Computed values

Pnma ZrGe(001) on Fm-3m Al(110) / r2SCAN+rVV10 / work of separation W$_{sep}$ 1.88 J/m² / shortest nearest-neighbour distance across the interface 2.39 Å / work function of ZrGe minus that of Al -0.379 eV
Cu(100) [Fm$\bar{3}$m]/SrAs(10$\bar{1}$0) [P$\bar{6}$2m] interface / r2SCAN+rVV10 (remark: this method failed a lab check: work of separation) / work of separation W$_{sep}$ 1.73 J/m²
P21212 Pd7Se4(100) on R-3m Bi(01-12) / r2SCAN+rVV10 / work of separation W$_{sep}$ 1.37 J/m² / shortest nearest-neighbour distance across the interface 2.67 Å / work function of Pd$_7$Se$_4$ minus that of Bi 0.775 eV
Fm-3m Ag(110) on Pnma YAlO3(100) / r2SCAN+rVV10 (remark: this method failed a lab check: work of separation) / work of separation W$_{sep}$ 1.02 J/m²